DFT results

vdW-DF2 gives Sc3Rh in Pnma a DOS within ~0.4 eV of E$_{F}$ of 1.098 states/eV per atom. PBEsol predicts that magnesium iridium gallium boride (Mg$_{2}$Ir$_{5}$GaB$_{2}$) in No. 127 has a DOS within ~0.4 eV of E$_{F}$ of 0.304 states/eV per atom. SCAN+rVV10 predicts that gold copper aluminum telluride (Au$_{2}$CuAlTe$_{4}$) in No. 121 has a DOS within ~0.4 eV of E$_{F}$ of 0.475 states/eV per atom. TPSS gives AgAl7 in R-3m a DOS within ~0.4 eV of E$_{F}$ of 0.353 states/eV per atom. HSE06 gives arsenic incorporated on the bismuth sublattice in Au$_{3}$Sn$_{2}$Bi$_{2}$ intermetallic in No. 12 (doped with 12.5% arsenic) a DOS within ~0.4 eV of E$_{F}$ of 0.338 states/eV per atom. PBEsol predicts that HfZr2Sc3CoBi2 in Amm2 has a DOS within ~0.4 eV of E$_{F}$ of 0.903 states/eV per atom and a ΔE$_{mix}$ vs. Amm2 Hf$_{4}$Zr$_{2}$CoBi$_{2}$ and Amm2 Zr$_{2}$Sc$_{4}$CoBi$_{2}$ of 40.97 meV/atom. PBEsol gives Ti$_{4}$MnIr intermetallic in No. 123 a DOS within ~0.4 eV of E$_{F}$ of 1.188 states/eV per atom, a DOS spin polarization near E$_{F}$ of -1.85 % and a largest local spin magnetic moment μ$_{spin}$ of 0.097 μ_B. PBEsol gives fluorine incorporated on the oxygen sublattice (next to 5 Ba and 1 La) in barium lanthanum oxide (Ba$_{4}$LaO$_{5}$) in No. 79 (1 of 15 replaced) a DOS within ~0.4 eV of E$_{F}$ of 0.242 states/eV per atom. r2SCAN+SOC gives a neutral hydrogen interstitial defect in zirconium vanadium antimonide (Zr$_{6}$VSb$_{2}$) in No. 157 (periodic cell with 27 atoms) a DOS within ~0.4 eV of E$_{F}$ of 0.794 states/eV per atom. PBEsol predicts that nickel germanide (Ni$_{7}$Ge) in No. 225 has a DOS within ~0.4 eV of E$_{F}$ of 1.301 states/eV per atom, a DOS spin polarization near E$_{F}$ of -35.73 % and a largest local spin magnetic moment μ$_{spin}$ of 0.512 μ_B. MS1 gives BiAsSe in Pnma a DOS within ~0.4 eV of E$_{F}$ of 0.080 states/eV per atom. HSE06 predicts that a neutral Sn-on-Au antisite (site 3 of 3) in Pd7Au6Sn3 in P4/mmm (32-atom cell) has a DOS within ~0.4 eV of E$_{F}$ of 0.271 states/eV per atom. MS1 gives a neutral arsenic vacancy defect in ytterbium zinc arsenide (YbZn$_{2}$As$_{2}$) in No. 164 (periodic cell with 30 atoms) (remark: doubtful) a DOS within ~0.4 eV of E$_{F}$ of 0.157 states/eV per atom. HSE06 gives tantalum incorporated on the niobium sublattice in titanium niobium tungsten oxide (TiNbWO$_{8}$) in No. 38 (1 of 4 replaced) a DOS within ~0.4 eV of E$_{F}$ of 0.004 states/eV per atom, a net spin magnetic moment per cell of 4 μ_B and a largest local spin magnetic moment μ$_{spin}$ of 0.713 μ_B. LDA predicts that Ti9ZnIn2 in P4/mmm has a DOS within ~0.4 eV of E$_{F}$ of 1.303 states/eV per atom. mBEEF gives neutral antisite hafnium on the vanadium sublattice (site 1 of 4) in HfV$_{8}$W$_{3}$ intermetallic in No. 156 (periodic cell with 36 atoms) a DOS within ~0.4 eV of E$_{F}$ of 0.737 states/eV per atom. HSEsol gives a neutral Mo-on-V antisite in VMo3Ga2C2 in P3m1 (32-atom cell) a DOS within ~0.4 eV of E$_{F}$ of 0.445 states/eV per atom. PBEsol gives a neutral strontium vacancy defect (12-fold site) in Sr$_{6}$RhGa$_{2}$ intermetallic in No. 157 (periodic cell with 27 atoms) a DOS within ~0.4 eV of E$_{F}$ of 0.729 states/eV per atom. r2SCAN+D3(BJ)-ATM gives scandium iridium oxide (Sc$_{2}$Ir$_{2}$O$_{7}$) in No. 227 a DOS within ~0.4 eV of E$_{F}$ of 0.474 states/eV per atom. LDA gives a neutral gold vacancy defect (4-fold site) in Ba$_{2}$MgAu$_{3}$Zn$_{4}$ intermetallic in No. 115 (periodic cell with 30 atoms) a DOS within ~0.4 eV of E$_{F}$ of 0.535 states/eV per atom. r2SCAN predicts that Pt$_{3}$Pd$_{5}$ intermetallic in No. 166 has a DOS within ~0.4 eV of E$_{F}$ of 1.565 states/eV per atom. PBEsol predicts that Ag substituting for Ni (site 4 of 4) in MnFe2Ni9 in Cmmm (11.1% Ag) has a DOS within ~0.4 eV of E$_{F}$ of 0.814 states/eV per atom, a DOS spin polarization near E$_{F}$ of -43.01 %, a net spin magnetic moment per cell of 13.89 μ_B and a largest local spin magnetic moment μ$_{spin}$ of 3.403 μ_B. r2SCAN+D3(BJ) predicts that NbTeSe in Cm has a DOS within ~0.4 eV of E$_{F}$ of 0.729 states/eV per atom and a ΔE$_{mix}$ vs. R3m NbSe$_{2}$ and R3m NbTe$_{2}$ of 9.370 meV/atom. HSE06 predicts that RhZn$_{2}$Ga intermetallic in No. 123 has a DOS within ~0.4 eV of E$_{F}$ of 0.310 states/eV per atom. TASK gives As substituting for Te (next to 3 Ta) in TaW3Se6Te2 in P3m1 (1 in 6) a DOS within ~0.4 eV of E$_{F}$ of 0.203 states/eV per atom. rVV10 predicts that chlorine incorporated on the sulfur sublattice (site 1 of 3) in TaMoS$_{3}$Se in No. 8 (1 of 18 replaced) has a DOS within ~0.4 eV of E$_{F}$ of 0.484 states/eV per atom. r2SCAN+SOC gives LuAuIn intermetallic in No. 157 a DOS within ~0.4 eV of E$_{F}$ of 0.286 states/eV per atom. PBEsol gives palladium nickel antimonide (Pd$_{3}$NiSb$_{8}$) in No. 148 a DOS within ~0.4 eV of E$_{F}$ of 0.382 states/eV per atom, a polycrystalline shear modulus in the Voigt-Reuss-Hill approximation of 36.44 GPa, an isotropic Young's modulus in the Voigt–Reuss–Hill (VRH) scheme of 97.06 GPa, a stiffness matrix element C11 of 141.1 GPa, a stiffness matrix element C12 of 72.32 GPa and a stiffness matrix element C13 of 75.42 GPa. r2SCAN gives C substituting for B in La3Rh9B2Ge in P-3m1 (16.7% C) a DOS within ~0.4 eV of E$_{F}$ of 0.531 states/eV per atom. PBEsol predicts that Ba$_{3}$Cu$_{6}$Si$_{2}$Ge in No. 12 has a DOS within ~0.4 eV of E$_{F}$ of 0.439 states/eV per atom, a highest Γ-point phonon frequency of the simulation cell of 340.5 cm^-1 and a ΔE$_{mix}$ vs. R-3m BaCu$_{2}$Si and R-3m BaCu$_{2}$Ge of 0.696 meV/atom. HSE06 gives a neutral H interstitial in AuBiOS in Cmme (32-atom cell) a DOS within ~0.4 eV of E$_{F}$ of 0.077 states/eV per atom. PBEsol gives Al5AsTe4 in Immm a DOS within ~0.4 eV of E$_{F}$ of 0.334 states/eV per atom, a polycrystalline shear modulus in the Voigt-Reuss-Hill approximation of 30.95 GPa, an isotropic Young's modulus in the Voigt–Reuss–Hill (VRH) scheme of 80.04 GPa, a highest Γ-point phonon frequency of the simulation cell of 257.9 cm^-1, a Poisson's ratio ν$_{H}$ in the Hill approximation of 0.293 and a polycrystalline longitudinal elastic wave velocity v$_{l}$ of 4.497 km/s.